Compound; Symmetry; Functional; Remark; Result
Fe4CoIrSi2; P-4m2; DFT (r2SCAN); -; theoretical band-gap energy (incl. SOC) 0.00 eV
Ba6MgAu2; Immm; DFT (r2SCAN); -; formation energy -0.38 eV per atom
MnRuAl2; P4/mmm; DFT (r2SCAN); -; magnetic moment 0.00 Bohr magnetons per atom
FeNi3As2; P-1; DFT (r2SCAN); -; "average Bader charge of Fe 0.42 e; average Bader charge of Ni 0.11 e; average Bader charge of As -0.38 e"
Cu3GeS4; I-42m; DFT (r2SCAN); -; electronic DOS at the Fermi energy 0.59 per eV per atom
LiTlInI3; P21/m; r²SCAN+rVV10; -; "theoretical minimum vertical gap between the valence and conduction bands 2.49 eV; theoretical band-gap energy (incl. SOC) 2.16 eV"
C4H6AgN3; I-42d; r²SCAN+rVV10; -; "average Bader volume of Ag 23.9 Å3; average Bader volume of C 8.3 Å3; average Bader volume of N 13.1 Å3; average Bader volume of H 6.5 Å3"
LiS2; P21/c; DFT (r2SCAN); -; "m_h* at 4° from [10−1] 1.0 mₑ; b-axis hole mass m_h,b 1.2 mₑ; m_h* at 19° from [101] 4.2 mₑ"
Mg2Pt9Ge; P4/mmm; DFT (r2SCAN); -; "Mg–Pt nearest-neighbor distance 2.77 angstrom; Pt–Ge nearest-neighbor distance 2.77 angstrom; distance between nearest platinum atoms 2.77 angstrom"
TmSc2In3Se6; C2/m; hybrid DFT (HSE06); 4f levels left out; theoretical energy gap 0.66 eV
C24H20Cl2CuN4O4; P-1; r²SCAN+rVV10; -; "average Bader charge of N -1.01 e; average Bader charge of H 0.22 e; average Bader charge of Cu 1.18 e; average Bader charge of C 0.16 e; average Bader charge of O -0.93 e; average Bader charge of Cl -0.77 e"
BaIrSi2; R-3m; DFT (r2SCAN); -; "ω_p 4.39 eV; r.m.s. Fermi speed 4.99 ×10⁵ m/s; product of resistivity and mean free path 13.9 ×10⁻¹⁶ Ω m²; minimum plasma frequency 3.12 eV; largest intraband plasma frequency 4.90 eV; figure of merit ρλ along the optimal transport axis 11.6 ×10⁻¹⁶ Ω m²"
ZnCo4O8; C2/m; r²SCAN+U; -; "average Bader volume of Zn 9.3 Å3; average Bader volume of Co 6.9 Å3; average Bader volume of O 11.9 Å3"
PdTeO3; C2/m; r²SCAN+rVV10; -; "electron effective mass along b 0.63 mₑ; electron effective mass m_e* at 19° from a 1.0 mₑ; conduction-band effective mass at 19° from the normal to the (001) plane 5.7 mₑ"
Ag2ZrBr6; R-3; r²SCAN+SOC; -; "valence-band spin splitting 0.00 meV; spin-splitting coefficient α_VB 0.00 eV Å; spin-orbit-induced spin splitting in the conduction band 0.00 meV; conduction-band spin-splitting coefficient α 0.00 eV Å"
Fe3Co2Pt4; C2/m; DFT (r2SCAN); metallic, and in good metals electrons carry most of the heat; "Pugh's ratio B/G 2.73; longitudinal speed of sound 4.70 km s⁻¹; transverse wave speed c_T 2.33 km s⁻¹; v_m 2.61 km s⁻¹; Debye temperature 327 K; minimum lattice thermal conductivity 0.92 W m-1 K-1"
CaAg2SiS4; I222; DFT (r2SCAN); -; "average Bader volume of Ag 20.6 Å3; average Bader volume of Ca 14.7 Å3; average Bader volume of Si 5.6 Å3; average Bader volume of S 27.1 Å3"
HfCo4Ga; F-43m; DFT (r2SCAN); -; "Hf spin moment magnitude (with SOC) 0.30 μ_B; Co spin moment magnitude (with SOC) 1.77 μ_B; total spin magnetic moment with spin-orbit coupling 6.28 μB per formula unit"
Sr2CaPd4Bi3; P-4m2; r²SCAN+rVV10; -; "absorption cross section per unit volume of a small sphere in water from 400 to 700 nm 20 μm²/μm³; absorption cross section per unit volume of a small sphere in water from 700 to 1350 nm 8.0 μm²/μm³"
Ag6Se2S; C2/c; DFT (r2SCAN); -; cell volume per atom 24.0 Å^3/atom
Fe(IO3)3; P63; DFT (r2SCAN); -; cell volume per atom 15.1 Å^3/atom
ThAu2; P6/mmm; DFT (r2SCAN); -; "CIE L* 81; a* value -2; CIE b* 17; C* (CIELAB color) 18"
Cs3(B12H12)Cl; R-3m; DFT (r2SCAN); -; "E_hull 0.0 meV atom⁻¹; cohesive energy E_c 4.34 eV per atom; crystallographic density D_x 2.61 g/cm^3"
Cs3Ba2US6; C2/m; r²SCAN+rVV10; -; "U–S nearest-neighbor distance 2.66 angstrom; Ba–S nearest-neighbor distance 3.14 angstrom; Cs–S nearest-neighbor distance 3.43 angstrom"